First-principles data

When the step along [1-12] on the (110) surface of Rh (space group Fm-3m) (unreconstructed, one layer high, from the vicinal (11 9 -1) surface with terraces 10.9 Å wide) is calculated with r2SCAN+rVV10 on rescaled PBEsol geometries (remark: run without spin, though a magnetic state lies lower; rough, as it depends on the slab's thickness; such dipoles came out smaller than the few measured ones), the electric dipole moment of one repeat length of step (positive for work function change ΔΦ < 0) is -0.023 D.
We ran r2SCAN ΔSCF on r2SCAN+rVV10 geometries on a Cl atom (in Cl3Mo; bonded to Mo, and to Ti of the surface; one of 2 alike) of reacted MoCl5 (split into Cl3Mo (on Si and Ti) and 2 × Cl (on Ti)) on clean C54 TiSi2(001) surface (surface coverage 0.64 nm⁻²) (remark: not checked against measurements; the thin slab distorts; the surface is metastable, as it has a lower form; may be in another magnetic state; other products may be lower) and found that its BE(Cl 2p3/2) + Φ(adsorbate-free surface) − BE(Cl 2p3/2, Cl bonded to H in HCl gas) is -5.02 eV, its Cl 2p3/2 BE shift, initial-state part (adsorbate-free surface WF added, reference: Cl bonded to H in gas-phase HCl) is -0.74 eV and its Cl 2p3/2 BE shift due to final-state effects, referenced to Cl bound to H in HCl vapor (WF of the adsorbate-free surface added to the BE) is -4.28 eV.